First-principles data

Zr5V in C2/m by DFT (LDA) -> mean density of states in a window of roughly ±0.2 eV centred on EF 1.431 states/eV per atom
hexagonal PdSn₂Ti₆ in P-62m, No. 189 by DFT (r2SCAN) -> mean density of states in a window of roughly ±0.2 eV centred on EF 0.884 states/eV per atom
tetragonal As₂Si₂TaV in P4mm, No. 99 by PET-OMat-S (machine-learned potential) -> enthalpy of formation -0.5 eV atom⁻¹
hexagonal Al₃CuGa₂Mg₃ in P-62m, No. 189 by DFT-PBEsol (remark: without LO-TO splitting) -> ω_max(Γ) 288 cm^-1
tetragonal Au₂Y in I4/mmm, No. 139 by DFT-PBEsol -> basal-plane resistivity due to electron-phonon scattering at 300 K 11.09 uOhm cm, ρc (phonon-limited, 300 K) 9.038 uOhm cm, electron-phonon coupling strength λ 0.203, electron mean free path λ (300 K) 15.90 nm
rhombohedral CHfNb in R3m, No. 160 by DFT-PBEsol -> K0 185 GPa
hexagonal Cu₃Pd in P6₃/mmc, No. 194 by HSEsol -> mean density of states in a window of roughly ±0.2 eV centred on EF 0.238 states/eV per atom
trigonal C₃NbTa₃W₂ in P3m1, No. 156 by r2SCAN+rVV10 -> volume per atom 13 Å³ per atom
Hf3TiPd2 in P4mm, -2.4% biaxial strain in the (001) plane by TM (remark: doubtful) -> strain energy 7.155 meV/atom
orthorhombic Ca₂PdSi in Amm2, No. 38 by PET-OMAD-S (machine-learned potential) -> volume per atom 24 Å³ per atom
CaAg2In in P4/mmm by DFT (LDA) -> mean density of states in a window of roughly ±0.2 eV centred on EF 0.446 states/eV per atom
ZrTiSi in I4/mmm, +2.4% biaxial strain in the (001) plane by DFT (r2SCAN) -> volume per atom 18 Å³ per atom
trigonal ordered Sn₀.₁₂₅Ge₀.₂₅Si₀.₆₂₅ in P3m1, No. 156 by PET-OMat-S (machine-learned potential) (remark: without LO-TO splitting) -> ω_max(Γ) 464 cm^-1
cubic CuInNiTi in F-43m, No. 216 by hybrid DFT (HSE06) -> enthalpy of formation -0.3 eV atom⁻¹
Ag2CuIn in P4/mmm by DFT (LDA) -> mean density of states in a window of roughly ±0.2 eV centred on EF 0.277 states/eV per atom, average Fermi velocity 11.88 10⁵ m/s, isotropic shear modulus μ (Hill approximation) 31.72 GPa, Hill-averaged Young's modulus 87.97 GPa, c11 149.5 GPa, c12 130.4 GPa
monoclinic strontium pyroniobate in C2/m, No. 12 by DFT-PBEsol (remark: doubtful) -> average electron effective mass 2.00 mₑ
trigonal CaLa₂Te₃ in P-3m1, No. 164 by SevenNet-l3i5 (machine-learned potential) -> c44 26.45 GPa, VRH Poisson's ratio 0.336, vL (polycrystal) 3.131 km s⁻¹, aggregate shear-wave velocity VS 1.555 km s⁻¹, Debye temperature (elastic) 160.5 K
cubic In₇Pt₄Sn in P-43m, No. 215 by DFT-PBEsol -> volume per atom 22 Å³ per atom
tetragonal Cr₃Ga₂Mn in P4mm, No. 99 by hybrid DFT (HSE06) -> calculated energy band gap 0.0 eV
monoclinic AgAlHg₂S₂Se₂ in Cm, No. 8 by r2SCAN+SOC -> volume per atom 25 Å³ per atom
cubic CaH₆IrLi in F-43m, No. 216 by MACE-MPA-0 (machine-learned potential) -> vL (polycrystal) 4.203 km s⁻¹, aggregate shear-wave velocity VS 2.417 km s⁻¹, Debye temperature (elastic) 374.8 K
hexagonal AgCsS in P6₃/mmc, No. 194 by DFT (LDA) -> enthalpy of formation -0.7 eV atom⁻¹
cubic GaPtTa in F-43m, No. 216 by DFT (LDA) -> calculated direct band gap 0.952 eV
tetragonal AlAuBa₂O₄ in P4/mmm, No. 123 by DFT (r2SCAN) (remark: doubtful) -> hole conductivity effective mass (directional harmonic mean) 1.432 mₑ